Calculated properties

Formula  System  Method  Remark  Bader charge of Ru (ground state) [e]  Bader charge of Ru (with the core hole, counting its charge) [e]
adsorbate-free Ru(0001)  surface Ru atom (bonded to H and 9 Ru; level with the adsorbate-free surface's top heavy atom; one of 2 alike) beside the adsorbed product of the step NMe2* → MeN=CH2* + H* (earlier: NMe2 is adsorbed alone), surface concentration Γ = 0.99 nm⁻²  r2SCAN on r2SCAN+rVV10 geometries  the product may have lower forms  0.01  -0.27
pristine RuAl (110) facet  surface Ru atom (bonded to H, 6 Al and 4 Ru; level with the adsorbate-free surface's top heavy atom) beside reacted SiH2 (split into SiH (on Ru) and H (on Ru)), surface concentration Γ = 1.00 nm⁻²  r2SCAN on r2SCAN+rVV10 geometries  other products may be lower  -1.66  -1.51